With WC, we obtain for intermetallic TiNi2 (Fd-3m, No. 227) (-1.6% strain applied along the [001] axis) a computed bandgap energy of 0.00 eV.